Compound; Space group; System; Functional; Remark; ΔEf [eV atom⁻¹]
TaYN2O; P3221, No. 154; -; DFT-r2SCAN; doubtful: it includes the strain energy of another functional's geometry; -2.14
AgRuNi2C (silver ruthenium nickel carbide); P4/mmm, No. 123; -; DFT-PBEsol; -; 0.22
Cr7Pt; I4/mmm; -; DFT-r2SCAN; doubtful; -0.05
SrGeH6; Fm-3m, No. 225; -; DFT-r2SCAN; -; 0.06
FeGa4 intermetallic; P4/mmm, No. 123; -; PET-OMat-S (machine-learned potential); -; -0.02
PtAgBr6 (platinum silver bromide); C2/m, No. 12; -; r2SCAN+rVV10; doubtful: it includes the strain energy of another functional's geometry; -0.52
Sc3Ir2Ag3 intermetallic; P-62m, No. 189; -; DFT (LDA); -; -0.55
Ga2Al2STe5; Cm, No. 8; -; SG4; doubtful: it includes the strain energy of another functional's geometry; -0.33
Nb2Ni intermetallic; Cmmm, No. 65; Cmmm-type ordering; DFT-HSE06; doubtful: it includes the strain energy of another functional's geometry; 0.05
CoPt2Zn; P4mm; -; DFT-PBEsol; -; -0.16
Co3CuNi4 intermetallic; P2/m, No. 10; -; GAM; doubtful: it includes the strain energy of another functional's geometry; 0.07
CoSnF6; R-3; -; RPA@r2SCAN; -; -2.47